Calculated properties

Mn2 Na1 O1 P1 (No. 99) by DFT-r2SCAN → E_f -1.1 eV atom⁻¹
UNb2B6 (P6/mmm) by DFT-PBE → E_f -0.8 eV atom⁻¹
BePt(CN)2 (P42/mmc) by DFT-r2SCAN → E_f -0.1 eV atom⁻¹
Eu1 S2 Sr1 (No. 123) by r2SCAN+rVV10 → E_f -2.5 eV atom⁻¹
CdI2-type palladium ditelluride by vdW-DF-cx → E_f -0.3 eV atom⁻¹; vs experiment: formation enthalpy -75.75 kJ/mol (298.15 K, solution calorimetry)
Na5 O8 S1 V1 (No. 7) by DFT-r2SCAN → E_f -2.2 eV atom⁻¹
Ga2 Pt1 Rh1 Y2 (No. 31) by DFT-PBE → E_f -1.0 eV atom⁻¹
Au1 Na2 Rb1 S2 (No. 12) by DFT-HSE06 → E_f -1.0 eV atom⁻¹
Al1 Re1 Zr1 (No. 63) by DFT-PBE → E_f -0.5 eV atom⁻¹
NbSeCl (P-3m1) by vdW-DF-cx → E_f -1.2 eV atom⁻¹
P4 Sr5 (No. 64) by DFT-r2SCAN → E_f -1.3 eV atom⁻¹
Ti3Re3Si2B (P-62m) by DFT-r2SCAN → E_f -0.8 eV atom⁻¹
LiCoCuSi (F-43m) by DFT-r2SCAN → E_f -0.2 eV atom⁻¹
Bi1 Cd1 I1 O2 (No. 99) by r2SCAN+rVV10 → E_f -1.2 eV atom⁻¹
Cr1 Mn2 Na1 O6 (No. 193) by r2SCAN+U → E_f -2.0 eV atom⁻¹
Cs2 Se3 Sn1 (No. 12) by r2SCAN+rVV10 → E_f -1.1 eV atom⁻¹
Li1 Mg5 Sc4 (No. 123) by DFT-PBE → E_f 0.0 eV atom⁻¹
Cl5 Cs3 I1 Tl1 (No. 216) by DFT-r2SCAN → E_f -1.6 eV atom⁻¹
Mn3 Se4 Tl2 (No. 72) by DFT-r2SCAN → E_f -0.8 eV atom⁻¹
Ba3 Cr1 Te5 (No. 193) by r2SCAN+rVV10 → E_f -1.5 eV atom⁻¹
delafossite AgTaN2 (R-3m) by r2SCAN+rVV10 → E_f -0.7 eV atom⁻¹
Sc2Ir6B (Fm-3m) by DFT-r2SCAN → E_f -0.8 eV atom⁻¹
La2(CN2)NI (Cmmm) by DFT-r2SCAN → E_f -1.4 eV atom⁻¹
C15 GdNi2 by DFT-r2SCAN → E_f -0.3 eV atom⁻¹